| formula | system | functional | shortest As–As bond distance [Å] | longest bond distance R(As–As) [Å] |
|---|---|---|---|---|
| gaseous As4⁻ | doublet, anion of: tetraarsenic | ωB97X-D3(BJ) | 2.369 | 2.968 |